First-principles data

Q: What does BSE on r²SCAN give for ZnGa2GeN4 (Pmn21)?
A: The linear dichroism in N K-edge XAS is 0.93 Mb and the BSE core-exciton binding energy of the first N K-edge peak is -2.0 eV.

Q: What does BSE on r²SCAN give for Zn2InPN4 (Pmn21)?
A: The linear dichroism in N K-edge XAS is 2.12 Mb and the BSE core-exciton binding energy of the first N K-edge peak is -3.0 eV.

Q: What does BSE on r²SCAN give for (C2H10N2)Br2 (C2/m)?
A: The linear dichroism in N K-edge XAS is 7.85 Mb and the BSE core-exciton binding energy of the first N K-edge peak is 1.4 eV.

Q: What does BSE on r²SCAN give for K2Zn(NH2)4 (P-1)?
A: The linear dichroism in N K-edge XAS is 5.44 Mb and the BSE core-exciton binding energy of the first N K-edge peak is 1.8 eV.

Task: estimate the BSE on r²SCAN result for NOCl (P21/c).
Answer: linear dichroism in N K-edge XAS 13.86 Mb and BSE core-exciton binding energy of the first N K-edge peak 4.6 eV